DFT results

At the MACE-MPA-0 (machine-learned potential) level, LaOPZn (R$\bar{3}$m) shows a ΔH$_f$ of -1.98 eV/atom.
At the r2SCAN meta-GGA level, NiPt$_2$Ru$_3$ (R3m) shows a ΔH$_f$ of 0.54 eV/atom.
According to r2SCAN meta-GGA, La$_2$Mg$_3$O$_6$ (R3m) has a ΔH$_f$ of -2.99 eV/atom.
At the SG4 level, AuCuNa$_2$Se$_2$ (C2/m) shows a ΔH$_f$ of -0.47 eV/atom.
According to DFT-LDA, Fe$_3$Pt$_2$ (P$\bar{3}$m1) (remark: doubtful: it includes the strain energy of another functional's geometry) has a ΔH$_f$ of 0.31 eV/atom.
According to GGA-PBEsol, HfMo3V2N6 (P3m1) has a ΔH$_f$ of -0.97 eV/atom.
According to r2SCAN meta-GGA, HfZn3Ga3 (R-3m) has a ΔH$_f$ of -0.19 eV/atom.
According to rev-vdW-DF2, Se$_5$V (Cmcm) (FM ordering) has a ΔH$_f$ of -0.33 eV/atom.
At the r2SCAN-L level, MnPd$_8$ (I4/mmm) (FM ordering) (remark: doubtful: it includes the strain energy of another functional's geometry) shows a ΔH$_f$ of -0.12 eV/atom.
According to r2SCAN meta-GGA, LuN$_4$Ti$_3$ (P6$_3$/mmc) has a ΔH$_f$ of -1.90 eV/atom.
According to SevenNet-0 (machine-learned potential), FH$_5$Rb$_2$Sn (I4mm) has a ΔH$_f$ of -0.54 eV/atom.
According to MACE-MPA-0 (machine-learned potential), Co$_3$Fe$_3$Pt$_2$ (R$\bar{3}$m) has a ΔH$_f$ of 0.00 eV/atom.
In experiments on PbO2 (plattnerite, P42/mnm), the formation enthalpy is -277.4 kJ/mol, or -0.9584 eV/atom (298.15 K). According to TM, fluorite-type lead dioxide has a ΔH$_f$ of -0.90 eV/atom.
At the RPA@r2SCAN level, NiAs-type platinum monobismuthide shows a ΔH$_f$ of -0.28 eV/atom.
At the PET-MAD-S 1.6 (machine-learned potential) level, Nb$_3$Sb (Pm$\bar{3}$n) shows a ΔH$_f$ of -0.36 eV/atom.
At the GGA-PBEsol level, Al$_2$Cu$_3$La (P6/mmm) shows a ΔH$_f$ of -0.31 eV/atom.